We ran AM05 on GeSi7 (Pmm2, #25) (sheared by +4.5% between the [100] and [010] axes) (remark: without LO-TO splitting) and found that its highest zone-center phonon frequency is 502 cm⁻¹.
We ran MACE-MPA-0 (machine-learned potential) on V2SiN2S2 (P-6m2, #187) ((0001)-plane biaxial strain: -1.6%) (remark: without LO-TO splitting) and found that its highest zone-center phonon frequency is 767 cm⁻¹.
When SrCd2As2 (P-3m1) (+2.4% biaxial strain in the (0001) plane, other dimensions held) is calculated with DFT (PBEsol) (remark: without LO-TO splitting), the highest zone-center phonon frequency is 156 cm⁻¹.
We ran r2SCAN meta-GGA on trigonal selenium (remark: without LO-TO splitting) and found that its highest zone-center phonon frequency is 246 cm⁻¹. In experiments on it, the highest zone-centre phonon is 29.5 meV (trigonal, A1 mode, Raman).
We ran SevenNet-0 (machine-learned potential) on Pb2SnHf3O9 (P-3m1, #164) (remark: without LO-TO splitting) and found that its highest zone-center phonon frequency is 818 cm⁻¹.
When 1T-hafnium diselenide (at 1 GPa) is calculated with PBE+D3(BJ) (remark: without LO-TO splitting), the highest zone-center phonon frequency is 223 cm⁻¹.
When FePtNi6 (P4/mmm, #123) is calculated with MACE-MPA-0 (machine-learned potential) (remark: without LO-TO splitting), the highest zone-center phonon frequency is 249 cm⁻¹.
We ran PET-OMat-S (machine-learned potential) on PtCo3Si4 (Pm) (remark: without LO-TO splitting) and found that its highest zone-center phonon frequency is 438 cm⁻¹.
We ran r²SCAN+rVV10 on WMoS2Te2 (P-6m2, #187) ((0001)-plane biaxial strain: +0.8%) (remark: without LO-TO splitting) and found that its highest zone-center phonon frequency is 431 cm⁻¹.
We ran PET-OMAD-S (machine-learned potential) on WMo5N6 (C2/m, #12) (remark: without LO-TO splitting) and found that its highest zone-center phonon frequency is 628 cm⁻¹.
We ran r2SCAN meta-GGA on B2 ZrOs (remark: without LO-TO splitting) and found that its highest zone-center phonon frequency is 183 cm⁻¹.
We ran PET-OMat-S (machine-learned potential) on PtAl3 (P4/mmm) (on the lattice of CuAl3) (remark: without LO-TO splitting) and found that its highest zone-center phonon frequency is 331 cm⁻¹.